According to PBEsol on HSE06 geometries, a Zn_Ga-Ga_As pair in GaAs (charge 0, spin 1/2, about Cs symmetry, nucleus: As with 4 Ga at 2.45 to 2.46 Å, 4.02 Å from the atom with the most spin, mean of 2 alike) (remark: probably depends on the cell's size) has a Voronoi spin population of the atom of 0.054 electrons. According to HSE, Ge on La's site next to N on O's site in hexagonal La2O3 (P-3m1) (charge +3, spin 1/2, on the O site with 4 La at a mean 2.39 Å, about C1 symmetry, nucleus: La with 6 O at 2.29 to 2.76 Å and 1 N at 2.71 Å, 2.71 Å from the atom with the most spin) has a Voronoi spin population of the atom of 0.003 electrons, a site-projected net spin of p character (PAW sphere) of 0.001 electrons and a f-electron spin density integrated over the atomic PAW sphere of 0.001 electrons.